First-principles data

## CaCoSb2 (space group P4/nmm), (100) surface, 8.5 Å film
r²SCAN+rVV10 results
density of states within about 0.2 eV of the Fermi level: 0.467 states/eV per atom
spin polarisation near the Fermi level: -3.31 %
largest spin moment on one atom: 1.794 μB

## intermetallic LiMoOsAl (space group #216), neutral aluminum-on-lithium antisite, 32-atom supercell
PBEsol results
density of states within about 0.4 eV of the Fermi level: 0.300 states/eV per atom

## Ni<sub>6</sub>SnTeSe (space group #107), (100) surface plane, thickness t = 7.4 Å
BEEF-vdW results
remark: doubtful: it includes the strain energy of another functional's geometry
surface energy: 1.1 J/m2

## In<sub>2</sub>GeSiO<sub>7</sub> (space group #8), scandium replacing indium, on 1 of 6 sublattice sites
r²SCAN results
lattice constant a: 6.640 Å
lattice constant b: 8.708 Å
lattice constant c: 4.825 Å
mean distance from the doped site to its 6 nearest neighbours: 2.124 Å
change in volume per atom: -0.610 %

## scandium indium nitride (Sc<sub>2</sub>InN<sub>3</sub>) (space group #59), (010) surface plane, thickness t = 4.5 Å
MACE-MPA-0+D3(BJ) (machine-learned potential) results
surface energy: 1.4 J/m2

## La2Ni4AgP3 (space group P-4m2)
HSE06 results
density of states within about 0.4 eV of the Fermi level: 0.344 states/eV per atom

## intermetallic Ti<sub>2</sub>NbSn (space group #40)
r²SCAN results
lattice constant a: 5.298 Å
lattice constant b: 7.440 Å
lattice constant c: 7.358 Å

## cadmium zinc tungsten oxide (Cd<sub>2</sub>ZnWO<sub>6</sub>) (space group #14)
r²SCAN results
volume: 11 Å³/atom

## Sr3Ca3V4O14 (space group Cmmm)
PBEsol+DMFT results
largest lasting moment of a d shell in the paramagnet: 0.562 μB
largest instantaneous moment of a d shell: 1.630 μB
mass enhancement of the quasiparticles: 1.694

## Ag<sub>2</sub>AlBO<sub>4</sub> (space group #82), (100) surface plane, thickness t = 12.0 Å
r²SCAN results
surface energy: 1.5 J/m2

## Cs<sub>2</sub>SeO<sub>3</sub> (cesium selenite) (space group #164)
HSE06 results
remark: doubtful
mean electron effective mass: 1.33 m_e

## yttrium palladium germanide (Y<sub>4</sub>Pd<sub>3</sub>Ge) (space group #25), neutral hydrogen interstitial, 32-atom supercell
r²SCAN results
density of states within about 0.4 eV of the Fermi level: 0.605 states/eV per atom

## Cs<sub>2</sub>PbCl<sub>2</sub>Br<sub>2</sub> (space group #139), (100) surface plane, thickness t = 5.6 Å
HSE06 results
electron affinity: 1.8 eV

## intermetallic Cu<sub>3</sub>Sn<sub>2</sub>Bi (space group #194), (10-10) surface plane, thickness t = 10.9 Å
HSE06 results
remark: doubtful: it includes the strain energy of another functional's geometry
surface energy: 0.6 J/m2

## rubidium chromium chloride (RbCrCl<sub>3</sub>) (space group #2), neutral native chlorine interstitial, 30-atom supercell
r²SCAN+rVV10 results
remark: not the ground state
net spin moment of the cell: 23 μB
largest spin moment on one atom: 3.567 μB

## Rb2ReBr6 (space group Fm-3m), (111) surface, 12.1 Å film
optPBE-vdW results
remark: not the ground state
electron affinity: 4.5 eV

## InGaNAs (space group #26), (110) surface plane, thickness t = 9.9 Å
r²SCAN+D4 results
ionization energy: 5.3 eV

## thallium indium fluoride (TlInF<sub>3</sub>) (space group #139), (100) surface plane, thickness t = 8.6 Å
vdW-DF2 results
remark: doubtful: it includes the strain energy of another functional's geometry
surface energy: 0.4 J/m2

## Pb<sub>4</sub>SnS<sub>4</sub>Se (space group #44)
r²SCAN results
remark: doubtful
hole mass (harmonic mean over directions): 0.115 m_e

## Hg<sub>5</sub>O<sub>4</sub>Br<sub>2</sub> (space group #72), aluminum replacing mercury (site 1 of 3), on 1 of 20 sublattice sites
HSE06 results
calculated widest gap near the Fermi level: 0.891 eV
calculated gap between filled and empty levels: 0.000 eV

## CsClF (space group I4/mmm), (110) surface, 12.0 Å film
LDA results
remark: doubtful: it includes the strain energy of another functional's geometry
surface energy: 0.2 J/m2

## intermetallic ScCo<sub>4</sub>Zn (space group #216), magnesium replacing zinc, on 1 of 4 sublattice sites
r²SCAN results
lattice constant a: 6.789 Å
mean distance from the doped site to its 16 nearest neighbours: 2.871 Å
change in volume per atom: 1.132 %

## Bi2As2Se3O4 (space group Amm2)
evGW0@r²SCAN results
calculated band gap: 0.6 eV

## intermetallic BaPd<sub>2</sub>Ga (space group #194)
mBEEF results
remark: doubtful: it includes the strain energy of another functional's geometry
formation energy: -0.8 eV/atom

## Ba3In2Ge2 (space group Immm)
PBEsol results
remark: without LO-TO splitting
highest zone-center phonon frequency: 185 cm-1

## magnesium lutetium titanium oxide (MgLu<sub>2</sub>TiO<sub>6</sub>) (space group #14), (010) surface plane, thickness t = 8.3 Å
SevenNet-l3i5 (machine-learned potential) results
surface energy: 1.3 J/m2

## Sc<sub>3</sub>Ag<sub>3</sub>Te<sub>2</sub>Se<sub>4</sub> (space group #12)
PET-MAD-S 1.6+D3(BJ) (machine-learned potential) results
volume: 23 Å³/atom

## SrZn2P2 (space group I4/mmm), Ag substituting for Zn, 1 in 10
r²SCAN+SOC results
substitution energy: 1.0 eV

## zirconium titanium tin selenide (ZrTi<sub>2</sub>SnSe<sub>8</sub>), neutral titanium monovacancy in a sheet, 24-atom supercell
r²SCAN results
electron affinity: 5.5 eV

## LaGa6 (space group P4/nbm), (101) surface, 11.8 Å film
HSE12s results
calculated band gap: 0.0 eV

## KNbO3 (space group Amm2), neutral Nb-on-K antisite, 30-atom cell
AM05 results
remark: doubtful
net spin moment of the cell: 0.337 μB
largest spin moment on one atom: 0.258 μB

## VNi6Ge6 (space group P6/mmm), (10-11) surface, 7.5 Å film
PBEsol results
density of states within about 0.2 eV of the Fermi level: 0.789 states/eV per atom
spin polarisation near the Fermi level: -2.17 %
largest spin moment on one atom: 1.372 μB